DFT results

Calculations on the Sc–Zr complex (Sc_Hf–Zr_Hf) in monoclinic HfO₂ [P2₁/c] (charge +1, spin 1, about C1 symmetry, nucleus: O with 3 Hf at 2.04 to 2.21 Å, 2.63 Å from the atom with the most spin) with r²SCAN on HSE06 geometries yield a ¹⁷O quadrupolar coupling constant C_Q of -1.82 MHz and a N↑ − N↓ in the atom's Voronoi cell of 0.101 electrons.
Calculations on one N2 molecule in amorphous TiO₂ network (lowest-energy site in one cell, centered 1.77 Å from the nearest atom of the pristine glass, shortest contact N–O 2.40 Å) with rev-vdW-DF2 on r²SCAN+rVV10 geometries (remark: not checked against measurements; a learned potential made the glass; bonds of the glass change) yield a solution energy (relative to the free gas, negative if bound) of 0.97 eV.
With r²SCAN with a full core hole, we obtain for an O atom (neighbours Ga at 1.84 Å (which has 4 O), Zn at 2.03 Å (4 O), In at 2.17 Å (6 O), In at 2.20 Å (6 O)) in amorphous indium gallium zinc oxide with an atomic ratio of In:Ga:Zn = 2:1:3 (pristine, quenched model 3, 1 eV broadening, energies calibrated against the measured ZnO peak) (remark: such values missed their lab check; a learned potential made the glass) a photon energy at which the O K-edge absorption cross section first reaches 0.25 Mb of 532.50 eV, an O K-edge XAS centroid (528–548 eV) of 538.85 eV, an energy of the 1st of 4 peaks in the oxygen K-edge X-ray absorption spectrum of 534.2 eV, a position of the 2nd of 4 oxygen K-edge absorption peaks of 537.6 eV, an O K-edge photoabsorption peak location (no. 3 of 4) of 540.2 eV and an O K-edge XAS peak position (4th of 4 peaks) of 544.8 eV.
Calculations on the reaction I(g) → I(surface) on 4H polytype SiC(11-20), adsorbed I coverage 3.7 nm⁻² on the initially clean surface (A = 1.07 nm² per surface cell) with r²SCAN+rVV10 (remark: this method missed its lab check on metals) yield a coverage-averaged reaction energy, 0 → this coverage of -2.62 eV.
Calculations on one Hf dopant atom occupying a lattice site in the surface plane of FM Ni(111) with BEEF-vdW on rescaled rev-vdW-DF2 geometries (remark: the same calculation in rev-vdW-DF2 missed its lab check on pure metals) yield a substitution energy of Hf for Ni relative to solid Hf and ferromagnetic bulk Ni of -1.37 eV and a segregation energy ΔE_seg referenced to a like site 4.0 Å beneath the surface (negative values favour this site) of -0.23 eV.
Calculations on the reaction MoCp2Cl2(g) + 6 HCHO(g) → Mo(s) + 5 C2H2(g) + 6 CO(g) + 5 H2(g) + 2 HCl(g) with ωB97M(2) with measured sublimation enthalpies (remark: the same calculation in ωB97M-V missed its lab check) yield a ΔH(298 K) of reaction of 10.54 eV.
Calculations on an O atom (bonded to 3 Al at 1.80 to 1.88 Å; 2.7 Å from the defect's centre; 1.4 Å into the amorphous Al2O3 from the interface) at an O vacancy with added 2 F (charge 0; 0.9 Å into the amorphous Al2O3 from the interface) in a stack of Al₂O₃ (amorphous) on Ga₂O₃(-201) (β phase) with HSE06 ΔSCF (remark: atoms' shifts narrowly missed their lab check; one small model of the interface; the glass has partly ordered; includes this model's interface dipole) yield a core-level O 1s binding-energy shift relative to the mean line inside the β-Ga₂O₃ without the defect of -0.25 eV.
With DFT (PBEsol), we obtain for the band of the O-H stretch of OH bonded to Si (one mode per cell) at the reacting site before the step Y-O-H* + HfCl4 → Y-O-HfCl3* + HCl (earlier: YCp3 binds at O-H and loses Cp as CpH, then H2O replaces the grafted group's Cp with OH, releasing CpH (twice)) on α-cristobalite SiO2(101) with 4.9 single silanols per nm² (1.6 nm² cell) (remark: not checked against measurements; one OH had gained or lost an atom beforehand, which the equation doesn't show; rough, from few k-points) an in-plane IR intensity per cell (x + y) of 240 km/mol.
Calculations on α-Ga₂O₃ (R-3c) with H at 2.08% of the O positions and a dopant density of 1.3 × 10²¹ /cm³ (periodically doped with neutral impurities, r2SCAN cell parameters from before doping, excluding SOC) with TASK on r²SCAN geometries (remark: the same calculation in HSE06 missed its lab check) yield a m_opt,∥c (undoped host, RBA, matched electron concentration) of 0.465 m₀ and a Drude effective mass transverse to the c axis of the dopant-free host with the same number of electrons in rigid bands of 0.438 m₀.
With r2SCAN meta-GGA, we obtain for an O atom (bonded to 2 In and 1 Zn at 2.03 to 2.13 Å) in indium zinc oxide (amorphous, 2 In per 1 Zn) (undefected host, quenched structure no. 8) (remark: such values missed their lab check; a learned potential made the glass) a ¹⁷O QCC (C_Q) of -4.47 MHz and a η_Q of 0.78.
With r²SCAN+rVV10, we obtain for one adsorbed Ti atom on an Al(100) substrate (remark: this method missed its lab check on barriers; functionals disagree on its spin) a lowest-barrier direction's hop activation energy of 0.805 eV and an adatom–surface atom exchange barrier, E_ex of 0.424 eV.
Calculations on dissolved Pd in CoSi₂ [Fm-3m] (rich limits from the elemental reference phases or the onset of spontaneous vacancy formation, neglecting secondary compound phases) with optB86b-vdW on r²SCAN geometries (remark: the same calculation in r2SCAN missed its lab check; this route is in doubt) yield an equilibrium activation energy Q for diffusion via Si vacancies in the Co-rich limit, measured from its lowest-energy site of 2.91 eV and an equilibrium activation energy for diffusion by the Si vacancy mechanism, relative to its most stable site (Si-rich limit) of 4.92 eV.
Calculations on the removal of one surface atom as GeO(g) on Ge(111):Cl (1 ML Cl on the top Ge atoms) after adsorption of 0.8 O per nm² (A = 1.25 nm² per surface cell) with HSE06//r²SCAN+rVV10 (remark: not checked against measurements; a rebuilt layer, which a real surface needn't reach; an upper bound) yield a ΔE_removal at the most favorable site found, with any ligands drawn from the surface of 3.29 eV.
Calculations on polar orthorhombic (Pca21) ZrO2 with N on 3.12% of the anion sites and compensating vacancies on 1.56% of the O sites ((001) film at +2% biaxial strain, Zr32O61N2 cell, lowest unconstrained path found for polarization reversal in 32 formula units) with DFT (PBEsol) (remark: not checked against measurements; the path passes a structure below both polar states) yield an energy barrier for polarization reversal of 15.1 meV per formula unit.
With LAK on r²SCAN geometries, we obtain for P-substituted ZnTe (F-43m, 1.56% P occupancy on the Te site, 2.8×10²⁰ cm⁻³) (neutral dopant repeated periodically, cell clamped at the dopant-free r2SCAN+rVV10 lattice, SO coupling ignored) (remark: not checked against measurements) an E_V − E_F of 0.100 eV and a conduction band minimum relative to the Fermi level of 2.212 eV.
Calculations on a near-interface dangling-bond defect on a Si atom bonded to three C atoms, in SiO₂ on the polar (0001)/(000-1) surfaces of 4H-SiC (0.8 Å into the 4H-SiC from interface 1, the Si face, (0001), of 4H-SiC against SiO2, total charge 0, reaction: Si-H + H′2 → Si-H′ + HH′) with r²SCAN+rVV10 (remark: one path at one site in one model; an end point may not be fully relaxed; the reactants have a lower arrangement; the products have a lower arrangement; the same calculation in HSE06 missed its lab check) yield a ΔE_rxn of 0.00 eV.